DFT results

Calculations on InTmPbBr6 [P-31c] with r²SCAN+rVV10 yield a shortest Tm–Br bond length of 2.76 Å, a shortest Pb–Br bond length of 3.02 Å and a shortest In–Br bond length of 3.24 Å.